Crystal  Space group  Case  Theory  Remark  Result  measured
Zr3Ti2Si3  P63/mcm, No. 193  -  r²SCAN  -  D(E) averaged from about 0.4 eV below to about 0.4 eV above E_F 0.540 states/eV per atom  -
2H-TaSe2  P63/mmc, No. 194  neutral V(Se) defect, supercell of 24 atoms  r²SCAN  doubtful  D(E) averaged from about 0.4 eV below to about 0.4 eV above E_F 0.442 states/eV per atom  -
ZrOS  P213, No. 198  (001) facet, 5.7 Å slab  GGA-PBEsol  -  specific surface energy 1.30 J/m^2  -
PdNiSi4  R-3m  neutral C interstitial, 24-atom cell  GGA-PBEsol  -  largest atomic shift in the host crystal 0.524 Å  -
Pb4SnTe5  R-3m, No. 166  (11-20) facet, 9.1 Å slab  r²SCAN  -  mean distance to the closest neighbouring atom 3.037 Å; height difference between the highest and lowest nuclei in the film 7.183 Å; smallest interatomic separation 2.962 Å  -
hcp Sr  P63/mmc  (10-10) surface, 14.5 Å film  r²SCAN  -  theoretical band gap 0.00 eV  bulk Sr (phase not stated): band gap 0 eV (metallic, no gap)
HfPtSe2Te2  -  freestanding sheet  r2SCAN+D3(BJ)-ATM  doubtful  workfunction 4.35 eV  -
SnGeSb2Se2Te3  Cm, No. 8  (010) facet, 5.9 Å slab  rev-vdW-DF2  doubtful: it includes the strain energy of another functional's geometry  specific surface energy 0.24 J/m^2  -